SevenNet-0 (machine-learned potential) run on TiZrSr2O6 (I4/m) finished: energy of mixing ΔE_mix (reference states: SrTiO3 and SrZrO3, both in space group I4/mcm) = 8.324 meV per atom